DFT-r2SCAN predicts that an O atom (bonded to 1 In and 3 Ga; 3.83 Å from the defect) at interstitial H (charge -1; as H on metal; nearest metals Zn at 1.6 Å, Ga at 1.7 Å, Zn at 3.0 Å, Zn at 3.2 Å and Ga at 3.3 Å) in amorphous InGaZnO4 (a-InGaZnO4) (remark: not checked against measurements; a learned potential made the glass; usually not the lowest form at this charge; without the cell's charged background, about 0.2 eV higher per unit of positive charge; with the core hole its sign may differ) has an initial-state O 1s binding-energy shift (relative to its element's mean in the defect-free film) of -0.19 eV and an initial-state O 1s binding-energy shift (relative to the same atom without the defect) of 0.07 eV.